DFT results

| compound | symmetry | functional | remark | volume dependence of the magnetic moment, ∂ln m/∂ln V | inverse volume compressibility [GPa] |
|---|---|---|---|---|---|
| Co2Ni | Cmcm | DFT (r2SCAN) | - | 0.47 | 227 |
| NbCrP | P-62m | DFT (r2SCAN) | - | 2.98 | 192 |
| V4Ru5Ga | P4/mmm | DFT (r2SCAN) | - | 4.15 | 250 |
| FePd2Pt5 | I4/mmm | DFT (r2SCAN) | - | 1.06 | 231 |
| Fe2CoB2 | Immm | DFT (r2SCAN) | - | 1.17 | 239 |
| Y3FeAl3Si2 | P-62m | DFT (r2SCAN) | - | 1.27 | 92.9 |
| Mn2CrSe4 | P-1 | DFT (r2SCAN) | - | 0.37 | 54.3 |
| TbCo2In | Pmma | DFT (r2SCAN) | 4f moments left out | 0.55 | 96.2 |
| Y2Fe3Si5 | P4/mnc | DFT (r2SCAN) | - | 6.11 | 138 |
| Sr2FeReO6 | C2/m | r2SCAN+U | - | -0.36 | 143 |
| CoIn6Sn2 | P-62m | DFT (r2SCAN) | - | 12.1 | 50.4 |
| Zr3Fe4Ge2Si2 | Immm | DFT (r2SCAN) | - | 1.35 | 145 |
| Rh2PdPt3 | P4/mmm | DFT (r2SCAN) | - | 4.89 | 245 |
| Y2CoS | Cmcm | DFT (r2SCAN) | - | 0.91 | 80.3 |
| Zr2Ni3Rh3 | Pmmm | DFT (r2SCAN) | - | 1.43 | 201 |
| Y5Ge2Bi | I4/mcm | DFT (r2SCAN) | - | 0.16 | 63.6 |
| Ca3Fe4Si4 | I-43m | DFT (r2SCAN) | - | 1.06 | 79.9 |
| Ti5Mn4Al | P4/mmm | DFT (r2SCAN) | - | 5.14 | 107 |
| FeAl2B2 | P4/mbm | DFT (r2SCAN) | - | 7.01 | 194 |
| CaCrFeP2 | I-4m2 | DFT (r2SCAN) | - | 1.00 | 54.1 |
| ZnCoO(PO4) | P-1 | r2SCAN+U | - | 0.15 | 112 |
| HoCo4B | P6/mmm | DFT (r2SCAN) | 4f moments left out | 1.19 | 170 |
| YCu3Ni4O12 | Im-3 | r2SCAN+U | - | 1.60 | 208 |
| TiMnCoSn | F-43m | DFT (r2SCAN) | - | 1.09 | 122 |
| Ho6MnTe2 | P-62m | r2SCAN+rVV10 | 4f moments left out | 0.50 | 60.6 |
| FeGa | R-3m | DFT (r2SCAN) | - | 0.58 | 132 |
| Sc5Te2 | Cmcm | DFT (r2SCAN) | - | 2.68 | 69.3 |
| NbNi14Sb | P4/mmm | DFT (r2SCAN) | - | 1.30 | 208 |
| BaSr2In | P4mm | DFT (r2SCAN) | - | -0.18 | 15.8 |
| NbNiSi2 | P4/nmm | DFT (r2SCAN) | - | 0.22 | 183 |
| Ti6Mn5Rh | Immm | DFT (r2SCAN) | - | 6.07 | 105 |
| Mn3Pd3Pt2 | Cmmm | DFT (r2SCAN) | - | 0.37 | 167 |